Calculated properties

## tetragonal Ru<sub>4</sub>PdAl<sub>5</sub> (No. 123)
DFT-r2SCAN results
dip position in the reflection spectrum: 540 nm
reflectivity at the bottom of the spectral dip: 34 %

## tetragonal CoAgZn<sub>6</sub> (No. 123)
DFT-r2SCAN results
unscreened Drude plasma frequency ħω_p: 6.65 eV
minimum unscreened ħω_p over polarizations: 6.07 eV
lowest plasmon energy: 12.56 eV
Q<sub>LSP</sub> (−ε′/ε″) at 633 nm: 0.40
opaque-surface solar absorptance α<sub>sol</sub>: 29 %
visible transmittance T<sub>vis</sub> at a film thickness of 10 nm: 16 %

## orthorhombic PdInSn (No. 69)
DFT-r2SCAN results
Pd 4d electron count per atom (filled states): 9.3
mean energy of the filled palladium 4d states measured from the Fermi level: -3.55 eV
In 5s electron count per atom (filled states): 1.2
mean energy of the filled indium 5s states measured from the Fermi level: -5.17 eV
In 5p electron count per atom (filled states): 1.9
mean energy of the filled indium 5p states measured from the Fermi level: -3.74 eV

## cubic Rb<sub>4</sub>CePa<sub>3</sub>O<sub>12</sub> (No. 229)
DFT-r2SCAN results
N(E<sub>F</sub>) including spin-orbit coupling: 0.21 per eV per atom

## rhombohedral Rb<sub>2</sub>NiMnCl<sub>6</sub> (No. 166)
r²SCAN+U+rVV10 shifted to the HSE06 gap results
E<sub>onset</sub> (direct absorption, α = 1/μm): 3.47 eV
calculated onset energy in excess of the band gap E<sub>g</sub>: 0.04 eV
E<sub>onset</sub> (direct absorption, α = 10/μm): 3.78 eV
direct-transition absorption coefficient α(589 nm): 0.00 per μm
maximum theoretical PV efficiency for a 0.5-micrometer-thick absorber (direct absorption only): 1.4 %

## santite (KB<sub>5</sub>O<sub>6</sub>(OH)<sub>4</sub>·2H<sub>2</sub>O)
r²SCAN+rVV10 results
bulk elastic modulus: 28 GPa

## HfZrNb2 (Cmm2)
DFT-r2SCAN results
width of the photon-energy range with hyperbolic dispersion: 0.00 eV
mean interband ε″ (800–2500 nm): 56

## Ba2Ni(BO3)2 (R-3m)
r²SCAN+U results
modulus of the nickel nuclear quadrupole coupling e²Qq/h: 1.14 MHz
highest zero-field quadrupole resonance frequency of the Ni nuclei: 0.573 MHz
boron electric field gradient (V<sub>zz</sub>): 2.60 ×10²¹ V/m²
η<sub>Q</sub>(B): 0.00
modulus of the boron nuclear quadrupole coupling e²Qq/h: 2.56 MHz
highest zero-field quadrupole resonance frequency of the B nuclei: 1.28 MHz

## triclinic C<sub>10</sub>H<sub>14</sub>N<sub>2</sub>O<sub>4</sub> (No. 2)
r²SCAN+rVV10 results
enthalpy of formation: -0.33 eV per atom

## orthorhombic ScZr<sub>2</sub>Rh<sub>5</sub> (No. 55)
DFT-r2SCAN results
ε<sub>2</sub>^inter(0.5 eV): 63
ε<sub>2</sub>^inter(0.75 eV): 37
ε<sub>2</sub>^inter(1 eV): 32
ε<sub>2</sub>^inter(1.25 eV): 31
ε<sub>2</sub>^inter(1.5 eV): 30
ε<sub>2</sub>^inter(2 eV): 25

## monoclinic Na<sub>3</sub>NpZr<sub>2</sub>N<sub>6</sub> (No. 12)
DFT-r2SCAN results
valence-band hole effective mass at an angle of 15° to the reciprocal axis a*: 1.9 m0
hole effective mass along the b axis: 2.0 m0
effective mass of holes at 15° to the c-axis: 3.7 m0

## tetragonal Mg<sub>14</sub>ZnIn (No. 123)
DFT-r2SCAN results
modulus of the indium nuclear quadrupole coupling e²Qq/h: 48.7 MHz
highest zero-field quadrupole resonance frequency of the In nuclei: 8.12 MHz

## triclinic MnPO<sub>3</sub>F·2H<sub>2</sub>O (No. 2)
r²SCAN+U+rVV10 results
elastic stiffness constant C<sub>45</sub>: 0.5 GPa
elastic stiffness constant C<sub>46</sub>: -1.8 GPa
elastic stiffness constant C<sub>56</sub>: 0.8 GPa

## rhombohedral Ag<sub>3</sub>BiS<sub>3</sub> (No. 161)
r²SCAN shifted to the HSE06 gap results
RI (long-wavelength limit): 2.86
ε<sub>inf</sub>: 8.16
optical constant n at 589 nm: 3.25
double refraction at long wavelengths: 0.061
birefringence at 589 nm: 0.106
E<sub>onset</sub> (direct absorption, α = 1/μm): 2.39 eV

## orthorhombic Mg<sub>6</sub>Zn<sub>5</sub>Sn (No. 71)
DFT-r2SCAN results
unscreened Drude plasma frequency ħω_p: 8.10 eV
minimum unscreened ħω_p over polarizations: 7.68 eV
lowest plasmon energy: 12.09 eV
Q<sub>LSP</sub> (−ε′/ε″) at 633 nm: 0.85
opaque-surface solar absorptance α<sub>sol</sub>: 16 %
visible transmittance T<sub>vis</sub> at a film thickness of 10 nm: 15 %

## trigonal YMg<sub>3</sub>Al<sub>8</sub> (No. 156)
DFT-r2SCAN results
CIELAB lightness L*: 88
CIELAB red-green coordinate a*: 2
CIE 1976 b* coordinate: -2
CIELAB chroma C*: 3

## monoclinic LaY<sub>2</sub>Ni<sub>2</sub> (No. 15)
DFT-r2SCAN results
avg. Bader vol. (La): 27.6 Å³
avg. Bader vol. (Y): 20.4 Å³
avg. Bader vol. (Ni): 26.0 Å³

## HfMo2O8 (P-3m1)
r²SCAN+rVV10 shifted to the HSE06 gap results
n<sub>o</sub>(589 nm): 2.06
refractive index along the c axis at 589 nm: 2.11

## triclinic HgC<sub>12</sub>N<sub>6</sub>H<sub>8</sub>Cl<sub>2</sub> (No. 2)
r²SCAN+rVV10 results
electron effective mass m<sub>e</sub>* at 8° from a: 1.6 m0
effective mass of electrons at an angle of 9° to the crystallographic c axis: 4.0 m0
effective electron mass at 8° to the b* axis: 23 m0

## rhombohedral Ga<sub>3</sub>O<sub>3</sub>(PO<sub>4</sub>) (No. 160)
DFT-HSE06 results
calculated energy band gap: 5.43 eV

## tetragonal AgCuIn<sub>2</sub>Te<sub>4</sub> (No. 82)
r²SCAN+rVV10 results
Pugh's ratio B/G: 2.81
longitudinal wave velocity: 3.45 km s⁻¹
transverse sound velocity: 1.69 km s⁻¹
average sound velocity: 1.90 km s⁻¹
Θ<sub>D</sub>: 179 K
κ<sub>ph</sub>,min: 0.38 W/m-K

## monoclinic Cs<sub>2</sub>Tl<sub>3</sub>Cl<sub>5</sub> (No. 12)
r²SCAN+rVV10 shifted to the HSE06 gap results
RI (long-wavelength limit): 1.86
ε<sub>inf</sub>: 3.45
optical constant n at 589 nm: 1.91
double refraction at long wavelengths: 0.056
birefringence at 589 nm: 0.062
V-number: 22

## monoclinic Ca<sub>4</sub>MgAu (No. 15)
DFT-r2SCAN results
Ca 3d projected DOS at the Fermi level (states/eV per Ca atom): 0.68
Au 5d projected DOS at the Fermi level (states/eV per Au atom): 0.038

## hexagonal Dy<sub>2</sub>OSeF<sub>2</sub> (No. 176)
DFT-r2SCAN results
bulk elastic modulus: 101 GPa

## tetragonal AgAu<sub>14</sub>Bi (No. 123)
DFT-r2SCAN results
N(E<sub>F</sub>) including spin-orbit coupling: 0.33 per eV per atom

## tetragonal V<sub>5</sub>Mo<sub>4</sub>Ni (No. 123)
DFT-r2SCAN results
atomic volume: 13.9 Å3/atom

## rhombohedral Ac<sub>6</sub>PuO<sub>12</sub> (No. 148)
r²SCAN+U results
actinium electric field gradient (V<sub>zz</sub>): -38.6 ×10²¹ V/m²
η<sub>Q</sub>(Ac): 0.63

## monoclinic C<sub>11</sub>H<sub>16</sub>O<sub>2</sub> (No. 4)
DFT-HSE06 results
calculated direct gap E<sub>g</sub>^dir: 5.37 eV
calculated band gap in the presence of spin-orbit coupling: 5.36 eV

## orthorhombic Y<sub>4</sub>ZnS<sub>2</sub> (No. 63)
DFT-r2SCAN results
first-neighbor distance r(Y–S): 2.71 Å
first-neighbor distance r(Y–Zn): 2.95 Å

## Sc2HfNbO (P4/mmm)
DFT-r2SCAN results
CIELAB lightness L*: 79
CIELAB red-green coordinate a*: 1
CIE 1976 b* coordinate: 2
CIELAB chroma C*: 3

## monoclinic Au<sub>5</sub>In<sub>2</sub>Al (No. 8)
DFT-r2SCAN results
modulus of the aluminum nuclear quadrupole coupling e²Qq/h: 8.74 MHz
highest zero-field quadrupole resonance frequency of the Al nuclei: 2.37 MHz

## triclinic CaFe<sub>2</sub>NpO<sub>6</sub> (No. 1)
r²SCAN+U results
atomic volume: 12.8 Å3/atom